First-principles data

2H-WTe<sub>2</sub> in P6<sub>3</sub>/mmc, point defect Te<sub>W</sub> / r2SCAN+rVV10 with HSE06 band edges / unpaired electron count at charge +2 0.00 / unpaired electron count at charge -1 1 / unpaired electron count at charge -2 0.00
tetragonal BaTiO<sub>3</sub>, point defect C<sub>O</sub>, site 2c at 0.5 0 0.52 / r2SCAN with HSE06 band edges (remark: By its imaginary polar vibration the perfect crystal would distort at 0 K, and these numbers are for the undistorted form) / trap level E<sub>t</sub> − E<sub>v</sub> (2−/1−) 2.47 eV / trap depth E<sub>c</sub> − E<sub>t</sub> (2−/1−) 0.84 eV
Sm(SeO<sub>3</sub>)Cl in Pnma, (010) surface, terminated by O over SmSeOCl / r²SCAN (remark: 4f levels left out) / E − E<sub>VBM</sub> of occupied surface states 0.24 eV / isotropic part of the surface stress tensor (positive for tension) 0.4 N/m
kagome FeGe, (10-10) surface, terminated by a half-occupied layer of FeGe over Ge / r²SCAN / E<sub>vac</sub> − E<sub>F</sub> 4.55 eV
ilmenite-type ZnGeO<sub>3</sub>, (0001) surface, terminated by Zn over 3 O / r²SCAN / outward displacement of the outermost Zn atoms relative to the slab centre -0.48 Å
BaYPt2Zn2 in P-3m1, (10-11) surface, ending in half a plane of Y over Pt / r²SCAN / outward displacement of the outermost Y atoms relative to the slab centre -0.37 Å
HgBeTe2 in I-42d, Te on Hg's site / r2SCAN+rVV10 with HSE06 band edges / FWHM at 300 K of the luminescence from hole capture by a centre of charge -1 0.41 eV
Sr<sub>2</sub>(CN<sub>2</sub>)Cl<sub>2</sub> in C2/m, point defect V<sub>Cl</sub> / r2SCAN with HSE06 band edges / trap level E<sub>t</sub> − E<sub>v</sub> (0/1+) 3.69 eV / donor ionization energy (0/1+) 1.78 eV / acceptor ionization energy (1−/0) 4.79 eV / trap depth E<sub>c</sub> − E<sub>t</sub> (1−/0) 0.68 eV
Sc4C2As in Cmcm, (001) surface, ending in half a plane of ScAs over Sc / r²SCAN / outward displacement of the outermost Sc atoms relative to the slab centre -0.08 Å / outward displacement of the outermost As atoms relative to the slab centre -0.24 Å
Y<sub>8</sub>GeP<sub>3</sub>S<sub>4</sub> in R-3m, (01-12) surface, terminated by Y<sub>4</sub>GePS<sub>2</sub> over Y<sub>4</sub>P<sub>2</sub>S<sub>2</sub> / r²SCAN / E<sub>vac</sub> − E<sub>F</sub> 3.03 eV
Ba<sub>3</sub>Hf<sub>2</sub>TiO<sub>9</sub> in P-3m1, (01-11) surface, terminated by Hf<sub>2</sub>TiO<sub>6</sub> over Ba<sub>3</sub>O<sub>3</sub>, from the bulk band edges / HSE06 / VBM depth below vacuum 6.86 eV
Cu2CdGeTe2S2 in C2, Al on Ge's site, in the growth that favours it most / r2SCAN with HSE06 band edges / charge-state 0 formation energy (E<sub>F</sub> at the VB maximum) 1.25 eV / charge-state -1 formation energy (E<sub>F</sub> at the VB maximum) 1.29 eV